Calculated properties

SiH$_4$ on tetragonal MoSi$_2$(112), Si-terminated, precovered with (CH$_3$)$_3$CN (2.4 nm⁻²), 1.65 nm² surface supercell; rev-vdW-DF2 (remark: this method missed its lab check on clean surfaces); adsorption energy ΔE$_{ads}$ (exothermic negative): -0.27 eV
(CH3)2NNH2(ads) on Cl-precovered Rh(111) with an Cl areal density of 6.0 × 10^14 cm⁻², lateral cell area: 1.01 nm²; rev-vdW-DF2 (remark: this method missed its lab check on clean surfaces); adsorption energy ΔE$_{ads}$ (exothermic negative): -1.52 eV; adsorption energy relative to that on the clean surface (positive = destabilized): 0.18 eV
SiCl$_4$ adsorbed on (112)-oriented, Si-terminated tetragonal WSi$_2$ after prior adsorption of 2.4 O atoms/nm², 1.24 nm² surface supercell; optB88-vdW//rev-vdW-DF2 (remark: the same calculation in rev-vdW-DF2 missed its lab check on clean surfaces; the layer rearranges into a lower form than its reference); adsorption energy ΔE$_{ads}$ (exothermic negative): -0.56 eV; adsorption energy relative to that on the clean surface (positive = destabilized): -0.04 eV
NiCl$_2$ on Ni/Si-terminated NiSi(111) with 7.8 preadsorbed Ni atoms/nm², 1.16 nm² surface supercell; rev-vdW-DF2 (remark: this method missed its lab check on clean surfaces; it may split as it lands); adsorption energy ΔE$_{ads}$ (exothermic negative): -4.47 eV
CH3CH(CH3)OH adsorbed on Ir(111) precovered with 2.5 Me-amd per nm², 1.61 nm² cell, Me-amd: N,N'-dimethylacetamidinate; rev-vdW-DF2 (remark: this method missed its lab check on clean surfaces); adsorption energy ΔE$_{ads}$ (exothermic negative): -0.76 eV
adsorbed CH$_3$OH on Mo(110) with preadsorbed CH$_2$CHCHCH$_2$ at 1.8 per nm², 1.12 nm² surface supercell; optB88-vdW//rev-vdW-DF2 (remark: the same calculation in rev-vdW-DF2 missed its lab check on clean surfaces; the layer has a lower arrangement that the search missed); adsorption energy ΔE$_{ads}$ (exothermic negative): -0.76 eV; adsorption energy relative to that on the clean surface (positive = destabilized): 0.11 eV
RuCl2(CO)3 adsorbed on Ru(0001) precovered with 3.9 CH3 per nm², 1.02 nm² cell; r2SCAN+rVV10//rev-vdW-DF2 (remark: the same calculation in rev-vdW-DF2 missed its lab check on clean surfaces; it may split as it lands); adsorption energy ΔE$_{ads}$ (exothermic negative): -4.86 eV
EtSH adsorbed on β-Si3N4(10-10) with 4.5 NH2 and 4.5 NH per nm², coverage 0.76 per nm², intact; r2SCAN+rVV10 (remark: not checked against measurements); adsorbate binding energy E$_b$ (more negative = stronger binding): -0.59 eV
Me3SiCl on pristine GaP(110), 0.80 intact molecules per nm²; ωB97M-V//r2SCAN+rVV10 (remark: the same calculation in r2SCAN+rVV10 missed its lab check); adsorbate binding energy E$_b$ (more negative = stronger binding): -0.75 eV
SiH2Cl2 adsorbed on Si-terminated NiSi2(111) precovered with 15.6 Si per nm², 1.15 nm² cell; optB88-vdW//rev-vdW-DF2 (remark: the same calculation in rev-vdW-DF2 missed its lab check on clean surfaces); adsorption energy ΔE$_{ads}$ (exothermic negative): -0.40 eV; adsorption energy relative to that on the clean surface (positive = destabilized): 0.05 eV
Co(EtCp)2 adsorbed on Si-terminated CoSi2(111) precovered with 2.0 (EtCp) per nm², 1.49 nm² surface supercell; optB88-vdW//rev-vdW-DF2 (remark: the same calculation in rev-vdW-DF2 missed its lab check on clean surfaces; the search may have missed a lower arrangement of the layer); adsorption energy ΔE$_{ads}$ (exothermic negative): -1.25 eV
acetic acid adsorbed on fluorinated bixbyite In2O3(111), with 10.1 F per nm², coverage 0.56 per nm², intact; ωB97M-V//r2SCAN+rVV10 (remark: not checked against measurements; one of several forms of this termination); adsorbate binding energy E$_b$ (more negative = stronger binding): -1.62 eV
SiH$_3$CH$_3$ adsorbate on Si-terminated Mo$_3$Si(110) bearing 5.9 I atoms nm⁻², 1.35 nm² surface supercell; optB88-vdW//rev-vdW-DF2 (remark: the same calculation in rev-vdW-DF2 missed its lab check on clean surfaces); adsorption energy ΔE$_{ads}$ (exothermic negative): -0.30 eV
MoF$_6$ adsorbed on GaN(0001) with NH$_2$ on 3/4 of the top Ga atoms and NH$_3$ on the remaining 1/4, 0.95 intact molecules per nm²; r2SCAN+rVV10 (remark: not checked against measurements; the gap nearly closes, so it's sensitive to the cell and method; the slab has an unscreened polarization field); adsorbate binding energy E$_b$ (more negative = stronger binding): -0.48 eV
Hf(NEtMe)4 adsorbed on fluorinated rutile SnO2(110), with 4.7 terminal F and 4.7 bridging F per nm², 0.58 intact molecules per nm²; r2SCAN+rVV10 (remark: not checked against measurements; a lower structure may have been missed; depends on the slab's thickness; at best metastable, as a reacted form is lower in r2SCAN+rVV10); adsorbate binding energy E$_b$ (more negative = stronger binding): -3.00 eV
Al(CH$_3$)$_2$Cl on RuAl(100), Al termination, precovered with 2.5 (EtCp) per nm², 1.61 nm² surface supercell; r2SCAN+rVV10//rev-vdW-DF2 (remark: the same calculation in rev-vdW-DF2 missed its lab check on clean surfaces; the search may have missed a lower arrangement of the layer); adsorption energy ΔE$_{ads}$ (exothermic negative): -1.15 eV
CH$_3$F adsorbate on Al/Cu-terminated η2-CuAl(001) slab (axes b < c < a); r2SCAN+rVV10//rev-vdW-DF2 (remark: the same calculation in rev-vdW-DF2 missed its lab check); adsorption energy ΔE$_{ads}$ (exothermic negative): -0.47 eV; formation energy relative to CH$_4$(g), HF(g) and H$_2$(g): 0.74 eV
AlEt3 adsorbed on bare bixbyite Y2O3(111), 0.52 intact molecules per nm²; ωB97M-V//r2SCAN+rVV10 (remark: not checked against measurements; counts from the monomer, though the vapour can be largely dimers); adsorbate binding energy E$_b$ (more negative = stronger binding): -3.36 eV
SiH$_3$N(CH$_3$)$_2$ adsorbate on Si-terminated NbSi$_2$(10$\bar{1}$2) bearing 6.5 Br atoms nm⁻², 1.53 nm² surface supercell; rev-vdW-DF2 (remark: this method missed its lab check on clean surfaces; the surface itself rearranges); adsorption energy ΔE$_{ads}$ (exothermic negative): -0.41 eV
Co(CO)4 adsorbed on Co/Si-terminated CoSi(100) precovered with 13.7 Si per nm², 1.17 nm² cell; rev-vdW-DF2 (remark: this method missed its lab check on clean surfaces; the surface itself rearranges); adsorption energy ΔE$_{ads}$ (exothermic negative): -2.36 eV
GeH$_4$ adsorbed on amorphous HfO$_2$ with 6.7 F per nm², 0.84 intact molecules per nm²; r2SCAN+rVV10 (remark: not checked against measurements; one small patch, and a learned potential made the glass; the surface is metastable, as it has a lower form); adsorbate binding energy E$_b$ (more negative = stronger binding): -0.49 eV
Ni(iPr-amd)2 adsorbed on Al/Ni-terminated NiAl(110) precovered with 2.4 CH3 per nm², 1.64 nm² cell, iPr-amd: N,N'-diisopropylacetamidinate; optB88-vdW//rev-vdW-DF2 (remark: the same calculation in rev-vdW-DF2 missed its lab check on clean surfaces); adsorption energy ΔE$_{ads}$ (exothermic negative): -2.72 eV
TMCS on bare Ni(100), 1.04 intact molecules per nm²; vdW-DF2 (remark: the same calculation in r2SCAN+rVV10 missed its lab check; at best metastable, as a reacted form is lower in r2SCAN+rVV10); adsorbate binding energy E$_b$ (more negative = stronger binding): -0.46 eV
ZrCl4 adsorbed on bare RuO2(110), coverage 0.85 per nm², intact; r2SCAN+rVV10 (remark: this method missed its lab check; partly dissociated, with a bond stretched by over 18%; the slab's magnetism is unchecked; the slab's magnetism is probably much exaggerated); adsorbate binding energy E$_b$ (more negative = stronger binding): -3.40 eV
GeH$_4$ adsorbate on Si(111) with a complete Si–Cl termination layer, 0.87 intact molecules per nm²; HSE06-D3//r2SCAN+rVV10 (remark: not checked against measurements); adsorbate binding energy E$_b$ (more negative = stronger binding): -0.19 eV
BuSH adsorbed on bare monoclinic ZrO2(-111), 0.75 intact molecules per nm²; rev-vdW-DF2//r2SCAN+rVV10 (remark: not checked against measurements; at best metastable, as a reacted form is lower in r2SCAN+rVV10); adsorbate binding energy E$_b$ (more negative = stronger binding): -1.11 eV
atomic Cl adsorbate on the Si termination of TaSi$_2$(10$\bar{1}$2) after preadsorption of Ta to an areal density of 17.7 atoms/nm², 1.53 nm² surface supercell; rev-vdW-DF2 (remark: this method missed its lab check on clean surfaces; the surface itself rearranges; an adsorbed state may be short-lived; the layer has a lower arrangement that the search missed); adsorption energy ΔE$_{ads}$ (exothermic negative): -4.97 eV
MoCl$_5$ on the clean TiN(111) surface, Ti-terminated, 1.08 intact molecules per nm²; rev-vdW-DF2 (remark: the same calculation in r2SCAN+rVV10 missed its lab check; at best metastable, as a reacted form is lower in r2SCAN+rVV10); adsorbate binding energy E$_b$ (more negative = stronger binding): -9.11 eV
Si$_2$H$_6$ on Ru/Si-terminated RuSi(110) (CsCl type) with 7.2 Cl/nm² precoverage, 0.97 nm² surface supercell; rev-vdW-DF2 (remark: this method missed its lab check on clean surfaces; the surface itself rearranges; the layer rearranges into a higher form than its reference, and a lower one may exist); adsorption energy ΔE$_{ads}$ (exothermic negative): -1.81 eV
HCOOH adsorbed on hydroxylated wurtzite ZnO(0001), with 5.6 bridging OH per nm², coverage 0.92 per nm², intact; HSE06-D3//r2SCAN+rVV10 (remark: not checked against measurements; the slab has an unscreened polarization field; at best metastable, as a reacted form is lower in r2SCAN+rVV10; a bond of the surface opens); adsorbate binding energy E$_b$ (more negative = stronger binding): -1.53 eV
BCl$_3$ on fluorinated rutile GeO$_2$(110) (5.6 terminal F and 5.6 bridging F per nm²), 0.93 intact molecules per nm²; ωB97M-V//r2SCAN+rVV10 (remark: not checked against measurements; depends on the slab's thickness; at best metastable, as a reacted form is lower in r2SCAN+rVV10); adsorbate binding energy E$_b$ (more negative = stronger binding): -0.39 eV
ScCl$_3$ surface species on ScSi(010) with Sc and Si in the topmost layer (axis lengths c < a < b); rev-vdW-DF2 (remark: this method missed its lab check); adsorption energy ΔE$_{ads}$ (exothermic negative): -3.99 eV; energy of formation from Sc(s), HCl(g) and H$_2$(g): -8.31 eV